Q: What does hybrid DFT (HSE06) give for the (11-20) surface of BaNi3 [P63/mmc] (film 10.2 angstroms in thickness)?
A: The mean density of states in a window of roughly ±0.2 eV centred on E_F is 0.438 states/eV per atom.

Q: What does DFT (r2SCAN) give for a substitutional Pb impurity at the In site (Pb_In) in Ag2InGaTe4 [I-42m] (sublattice concentration 1/4)?
A: The lattice parameter a is 6.346 Å, the c-axis lattice parameter is 13.01 Å, the average bond length at the dopant site (4 nearest neighbors) is 3.021 Å and the atomic volume change ΔΩ/Ω_0 is 1.264 %.